First-principles data

Q: What does HSE06 on r²SCAN geometries give for an O atom (bonded to 2 Ga and 1 Zn; 3.66 Å from the defect) at interstitial H (charge +1; as a hydroxyl; nearest metals Ga at 2.4 Å, Ga at 2.5 Å, In at 2.6 Å, Ga at 2.7 Å and In at 3.0 Å) in amorphous In-Ga-Zn oxide (In:Ga:Zn = 1:2:1) (remark: such values missed their lab check; a learned potential made the glass)?
A: The ¹⁷O quadrupole coupling constant (C_Q) is 5.41 MHz.

Task: estimate the r2SCAN result for an O atom (bonded to 1 In and 2 Ga; 3.68 Å from the defect) at an O vacancy holding one H (charge -1; as H on metal; the missing O was bonded to 3 In; nearest metals In at 1.7 Å, In at 1.7 Å, In at 2.2 Å, Zn at 3.1 Å and Zn at 3.3 Å) in amorphous InGaZnO4 of low density (4.75 g/cm³) (remark: such values missed their lab check; a learned potential made the glass; it may ionize in a larger cell; metals trap two of the electrons, and in HSE06 such forms are almost never as stable as charge +1).
Answer: ¹⁷O quadrupole coupling constant (C_Q) 5.37 MHz and quadrupolar asymmetry 0.34

Q: What does HSE06 on r²SCAN geometries give for an O atom (bonded to 2 In and 1 Zn at 2.00 to 2.12 Å) in amorphous InGaZnO_x (In/Ga/Zn molar ratio 3/2/1) (pristine, quenched model 7) (remark: such values missed their lab check; a learned potential made the glass; the sign means little, as η is near 1)?
A: The ¹⁷O quadrupole coupling constant (C_Q) is -3.99 MHz.

Task: estimate the r2SCAN result for an O atom (bonded to 2 In and 1 Zn; 3.44 Å from the defect) at an O vacancy (charge +2; the missing O was bonded to 1 Ga and 3 Zn; nearest metals Zn at 2.2 Å, Ga at 2.2 Å, Zn at 2.2 Å, Zn at 2.6 Å and Ga at 3.2 Å) in amorphous InGaZnO_x (In/Ga/Zn molar ratio 2/1/3) (remark: such values missed their lab check; a learned potential made the glass; includes a lasting rearrangement of the glass).
Answer: ¹⁷O quadrupole coupling constant (C_Q) 4.95 MHz and quadrupolar asymmetry 0.21

Task: estimate the LAK on r²SCAN geometries result for an O atom (bonded to 2 Ga; to 3 Ga without the defect; 2.42 Å from the defect) at an O vacancy (charge +2; the missing O was bonded to 3 Ga; nearest metals Ga at 1.9 Å, Ga at 2.8 Å, Ga at 2.9 Å, Ga at 3.1 Å and Ga at 3.6 Å) in amorphous Ga-Zn mixed oxide with a molar Ga-to-Zn ratio of 5:1 (remark: such values missed their lab check; a learned potential made the glass; includes a lasting rearrangement of the glass).
Answer: ¹⁷O quadrupole coupling constant (C_Q) 5.23 MHz

Q: What does r2SCAN give for an O atom (bonded to 2 In and 1 Zn; 2.99 Å from the defect) at an O vacancy holding one H (charge +1; as H on metal; the missing O was bonded to 2 In and 2 Zn; nearest metals Zn at 2.2 Å, Zn at 2.3 Å, In at 2.3 Å, In at 2.6 Å and In at 3.0 Å) in amorphous In-Zn mixed oxide with a molar In-to-Zn ratio of 2:1 (remark: such values missed their lab check; a learned potential made the glass)?
A: The ¹⁷O quadrupole coupling constant (C_Q) is 5.25 MHz and the quadrupolar asymmetry is 0.78.

Task: estimate the LAK on r²SCAN geometries result for an O atom (bonded to 2 In and 1 Ga; to 3 In and 1 Ga without the defect; 2.62 Å from the defect) at two interstitial H from a split H2 (charge 0; as one H on metal and a hydroxyl; the metals nearest to either H are In at 1.8 Å, In at 2.6 Å, In at 2.6 Å, In at 2.6 Å and In at 2.7 Å) in amorphous InGaZnO_x (In/Ga/Zn molar ratio 4/1/1) (remark: such values missed their lab check; a learned potential made the glass).
Answer: ¹⁷O quadrupole coupling constant (C_Q) 3.45 MHz

Task: estimate the HSE06 on r²SCAN geometries result for an O atom (bonded to 2 Ga and 2 Zn; 2.81 Å from the defect) at an O vacancy holding one H (charge +1; as H on metal; the missing O was bonded to 2 Ga and 1 Zn; nearest metals Ga at 1.9 Å, Ga at 1.9 Å, Zn at 2.3 Å, Zn at 3.6 Å and Zn at 3.7 Å) in amorphous InGaZnO_x (In/Ga/Zn molar ratio 1/4/1) (remark: such values missed their lab check; a learned potential made the glass).
Answer: ¹⁷O quadrupole coupling constant (C_Q) 2.79 MHz

Task: estimate the HSE06 on r²SCAN geometries result for an O atom (bonded to 4 Zn; 2.97 Å from the defect) at an O vacancy holding one H (charge -1; as H on metal; the missing O was bonded to 4 Zn; nearest metals Zn at 1.6 Å, Zn at 1.7 Å, Zn at 1.7 Å, Zn at 2.2 Å and Zn at 3.5 Å) in amorphous Ga-Zn mixed oxide with a molar Ga-to-Zn ratio of 1:5 (remark: such values missed their lab check; a learned potential made the glass; metals trap two of the electrons, and in HSE06 such forms are almost never as stable as charge +1).
Answer: ¹⁷O quadrupole coupling constant (C_Q) -1.93 MHz

Q: What does HSE06 on r²SCAN geometries give for an O atom (bonded to 4 In; 3.52 Å from the defect) at an O vacancy holding one H (charge -1; as H on metal; the missing O was bonded to 3 In; nearest metals In at 1.7 Å, In at 1.9 Å, In at 2.2 Å, In at 3.3 Å and In at 3.7 Å) in amorphous In2O3 (remark: such values missed their lab check; a learned potential made the glass; the structure isn't a minimum in HSE06; it may ionize in a larger cell; metals trap two of the electrons, and in HSE06 such forms are almost never as stable as charge +1; the sign means little, as η is near 1)?
A: The ¹⁷O quadrupole coupling constant (C_Q) is 2.85 MHz.

Q: What does HSE06 on r²SCAN geometries give for an O atom (bonded to 3 In and 1 Zn at 1.99 to 2.28 Å) in amorphous In-Zn mixed oxide with a molar In-to-Zn ratio of 1:1 (pristine, quenched model 5) (remark: such values missed their lab check; a learned potential made the glass)?
A: The ¹⁷O quadrupole coupling constant (C_Q) is -2.07 MHz.

Q: What does r2SCAN give for an O atom (bonded to 3 Ga at 1.80 to 1.94 Å) in glassy Ga₂O₃ (pristine, quenched model 7) (remark: such values missed their lab check; a learned potential made the glass; the sign means little, as η is near 1)?
A: The ¹⁷O quadrupole coupling constant (C_Q) is -5.11 MHz and the quadrupolar asymmetry is 0.97.